First-principles data

clean TiN(100), reaction Ru(tmm)(CO)3 → Ru(tmm)(CO)2* + CO* (Ru(tmm)(CO)3 = tricarbonyl(trimethylenemethane)ruthenium) at a full inhibitor layer of p-toluidine (bound by toluidine → C7H8N* + ½ H2; 5.6 per nm²), less one molecule per cell,, 1.78 nm² periodic slab, gas held at 10 Pa | transition-state theory on r2SCAN+rVV10 (remark: not checked against measurements; from a constrained structure, not a true saddle; with estimated vibrations) | log10 of the fraction of impinging molecules that react at 250 °C -46.8
clean NiSi(010) (Pnma setting, b the shortest axis), reaction Ru(EtCp)2 → Ru(EtCp)* + EtCp* (Ru(EtCp)2 = bis(ethylcyclopentadienyl)ruthenium), in-plane cell area 1.13 nm² | r2SCAN+rVV10 (remark: crowded by its periodic images; the slab has a lower form) | Ru-C interatomic distance at the TS geometry (min. of 5 bonds broken in the reaction) 3.06 Å | longest of the 5 scissile Ru–C bond lengths in the TS geometry 5.11 Å | lower limit on the imaginary-mode wavenumber at the TS 78 1/cm | zero-point correction to the TS energy referenced to the separated reactants -0.07 eV
amorphous SiO2 with 4.1 OH per nm², reaction O-H* + HfCl4 → O-HfCl3* + HCl at a full inhibitor layer of (dimethylamino)dimethyl(3,3,3-trifluoropropyl)silane (bound by SiMe2(C2H4CF3)(NMe2) + H* → SiC5H10F3* + C2H7N; 2.1 per nm²), less one molecule per cell,, 1.45 nm² cell, gas at 10 Pa | transition-state theory on r2SCAN+rVV10 (remark: not checked against measurements; one patch of a glass that a learned potential made; the slab has a lower form; with estimated vibrations) | Arrhenius activation energy of the surface reaction starting from the adsorbed state at 250 °C 0.61 eV | log10 A (s⁻¹), reaction from the adsorbed state, 250 °C 13.1 | log10 of the first-order rate constant for reaction of the adsorbed species, in s⁻¹, at 250 °C 7.2 | decadic logarithm of the reverse reaction rate constant, k in s⁻¹, at 250 °C 10.0 | Arrhenius activation energy for product desorption into the gas phase at 250 °C 0.35 eV | log10 of the pre-exponential of the product desorption step in s⁻¹ at 250 °C 15.6
pristine Cu(111) compared with an amorphous Si3N4 surface carrying 4.3 NH2 and 4.3 NH groups per nm², initial uptake of Si(NCO)4 with no inhibitor, precursor pressure at the surface 10 Pa | transition-state theory on optB88-vdW//r2SCAN+rVV10 (no better than guessing on published processes) (remark: r2SCAN+rVV10 missed its lab check on sticking probabilities; first steps on ideal surfaces, not a film's selectivity; one patch of a glass that a learned potential made; the limits are for a further step that takes 1 s or no time; the slab has a lower form; this approach missed its lab check on selectivity; uptake on Cu(111) may be too high) | lower limit of log_10[R_uptake(Cu(111))/R_uptake(Si3N4)] at 250 °C -10.6 | lower limit of log_10[R_uptake(Cu(111))/R_uptake(Si3N4)] at 350 °C -10.5 | upper estimate of log10 of the uptake rate on Cu(111) relative to Si3N4 at 250 °C -8.2 | upper estimate of log10 of the uptake rate on Cu(111) relative to Si3N4 at 350 °C -6.5
hydroxylated monoclinic ZrO2(-111), with 4.5 bridging OH per nm², carrying the product of O-H* + Ru(EtCp)(dmpd) → O-Ru(EtCp)* + Hdmpd, H2 adsorbed, 1.33 nm² cell, gas at 10 Pa | transition-state theory on ωB97M-V//r2SCAN+rVV10 (remark: not checked against measurements; includes a rearrangement of the surface) | log₁₀ of the equilibrium fractional surface coverage of the undissociated molecule at 250 °C, reactions excluded -9.1
a-HfO2 slab with 6.7 surface OH per nm², reaction acetone → acetone* (bound by its C and its O), 1.19 nm² periodic slab, gas held at 10 Pa | transition-state theory on rev-vdW-DF2//r2SCAN+rVV10 (remark: this method missed its lab check on sticking probabilities; one patch of a glass that a learned potential made; the product can fall back, so it assumes a further step that takes 1 s; with estimated vibrations) | log10 of the net rate per site in s⁻¹ at 150 °C, ignoring competing reactions -11.7 | log10 of the net rate per site in s⁻¹ at 250 °C, ignoring competing reactions -12.4 | log10 of the net rate per site in s⁻¹ at 350 °C, ignoring competing reactions -12.9 | log10 of the net rate per site in s⁻¹ at 450 °C, ignoring competing reactions -13.2
a-MoO3 with 4.1 OH/nm² (Mo native oxide model), tricarbonyl(trimethylenemethane)ruthenium adsorbed on a full inhibitor layer of bis(dimethylamino)dimethylsilane (bound by SiMe2(NMe2)2 + H* → SiC4H12N* + C2H7N; 2.0 per nm²), less one molecule per cell,, in-plane cell area 1.46 nm² | optB88-vdW//r2SCAN+rVV10 (remark: not checked against measurements; one patch of a glass that a learned potential made; the reference layer relaxed to a lower form) | molecular adsorption energy, E(surface + molecule) − E(surface) − E(molecule) -1.15 eV
clean Co(0001), reaction CoCp2 → C10H9Co* + H* (by C-H scission; CoCp2 = bis(cyclopentadienyl)cobalt) at a full inhibitor layer of acetic acid (bound by AcOH → C2H3O2* + ½ H2; 6.8 per nm²), in-plane cell area 1.47 nm² | rev-vdW-DF2//r2SCAN+rVV10 (remark: not checked against measurements; the inhibitors move aside, over an unknown barrier) | reaction energy to the adsorbed products, relative to the separated reactants 1.80 eV
bare WC(0001), ending in W, tricarbonyl(trimethylenemethane)ruthenium adsorbed on a full inhibitor layer of aniline (bound by aniline → C6H6N* + ½ H2; 3.4 per nm²), less one molecule per cell,, 0.88 nm² cell, gas at 10 Pa | transition-state theory on rev-vdW-DF2//r2SCAN+rVV10 (remark: not checked against measurements; the layer has a lower form; with estimated vibrations) | log₁₀ of the equilibrium fractional surface coverage of the undissociated molecule at 250 °C, reactions excluded 0.0
bare Cu(111), reaction [C6H6N]* + AlCl3 → Cl* + [C6H6N]AlCl2 at a full inhibitor layer of aniline (bound by aniline → C6H6N* + ½ H2; 5.4 per nm²), less one molecule per cell,, 1.48 nm² cell, gas at 10 Pa | transition-state theory on optB88-vdW//r2SCAN+rVV10 (remark: not checked against measurements; a lower path may exist; with estimated vibrations) | log10 of the net rate per site in s⁻¹ at 150 °C, ignoring competing reactions -1.9 | log10 of the net rate per site in s⁻¹ at 250 °C, ignoring competing reactions -1.3 | log10 of the net rate per site in s⁻¹ at 350 °C, ignoring competing reactions -1.0
amorphous TiO2 with 4.1 OH per nm², carrying the product of Mo(C6H6)2 → Mo(C6H6)* + C6H6, reaction Mo(C6H6)* + H2 → Mo(H2)* + C6H6 (with the co-reactant's H-H bond parted), 1.46 nm² cell, gas at 10 Pa | transition-state theory on HSE06-D3(BJ)//r2SCAN+rVV10 (remark: not checked against measurements; a lower path may exist; a spin crossing wasn't calculated; one patch of a glass that a learned potential made; the adsorbed product is no minimum; the precursor's own reaction is doubtful) | log10 of the net rate per site in s⁻¹ at 150 °C, ignoring competing reactions -9.5 | log10 of the net rate per site in s⁻¹ at 250 °C, ignoring competing reactions -7.1 | log10 of the net rate per site in s⁻¹ at 350 °C, ignoring competing reactions -5.5 | log10 of the net rate per site in s⁻¹ at 450 °C, ignoring competing reactions -4.4
Ge(100)-(2×1), with one H on each dimer atom, reaction Si2H6 → SiH2(SiH3)* + H*, 1.28 nm² cell, gas at 10 Pa | transition-state theory on rev-vdW-DF2//r2SCAN+rVV10 (remark: this method missed its lab check on sticking probabilities; with estimated vibrations) | log10 of the net rate per site in s⁻¹ at 150 °C, ignoring competing reactions -14.8 | log10 of the net rate per site in s⁻¹ at 250 °C, ignoring competing reactions -11.7 | log10 of the net rate per site in s⁻¹ at 350 °C, ignoring competing reactions -9.8 | log10 of the net rate per site in s⁻¹ at 450 °C, ignoring competing reactions -9.8
clean Ru(0001), reaction TaCl5 → TaCl4* + Cl* at a full inhibitor layer of (dimethylamino)trimethylsilane (bound by SiMe3(NMe2) → SiC5H14N* + ½ H2; 1.9 per nm²), less one molecule per cell,, in-plane cell area 1.57 nm² | optB88-vdW//r2SCAN+rVV10 (remark: not checked against measurements) | reaction energy to the adsorbed products, relative to the separated reactants -3.80 eV
amorphous Al2O3 with 7.2 OH per nm², reaction [C6H5N]H* + ZnEt2 → [C6H5N]ZnEt* + C2H6 (ZnEt2 = diethylzinc) at a full inhibitor layer of aniline (bound by aniline + OH* → C6H6N* + H2O; 4.5 per nm²), less one molecule per cell,, 1.11 nm² cell, gas at 10 Pa | transition-state theory on r2SCAN+rVV10 (remark: not checked against measurements; an unconfirmed saddle; crowded by its periodic images; one patch of a glass that a learned potential made; the slab has a lower form; with estimated vibrations) | log10 A (s⁻¹), reaction from the adsorbed state, 250 °C 10.8 | log10 of the first-order rate constant for reaction of the adsorbed species, in s⁻¹, at 250 °C -1.8
bare W(110), ZrCl4 adsorbed on a full inhibitor layer of aniline (bound by aniline → C6H6N* + ½ H2; 2.7 per nm²), less one molecule per cell,, 1.48 nm² cell, gas at 10 Pa | transition-state theory on rev-vdW-DF2//r2SCAN+rVV10 (remark: not checked against measurements; with estimated vibrations) | log₁₀ of the equilibrium fractional surface coverage of the undissociated molecule at 250 °C, reactions excluded 0.0
amorphous Si3N4 with 4.3 NH2 and 4.3 NH per nm², reaction N-H* + Ru(EtCp)2 → N-Ru(EtCp)* + EtCpH (Ru(EtCp)2 = bis(ethylcyclopentadienyl)ruthenium) at a full inhibitor layer of pinacolborane (bound by HBpin + H* → BC6H12O2* + H2; 1.7 per nm²), less one molecule per cell,, 1.16 nm² cell, gas at 10 Pa | transition-state theory on rev-vdW-DF2//r2SCAN+rVV10 (remark: not checked against measurements; its edge-sharing tetrahedra may be unusually reactive; one patch of a glass that a learned potential made; the slab has a lower form; with estimated vibrations) | Arrhenius activation energy of the surface reaction starting from the adsorbed state at 250 °C 2.21 eV | log10 of the first-order rate constant for reaction of the adsorbed species, in s⁻¹, at 250 °C -8.4 | decadic logarithm of the reverse reaction rate constant, k in s⁻¹, at 250 °C 11.2 | Arrhenius activation energy for product desorption into the gas phase at 250 °C 0.92 eV | log10[k_des(product) (s⁻¹)] at 250 °C 9.6 | log10 of the fraction of impinging molecules that react at 250 °C -19.3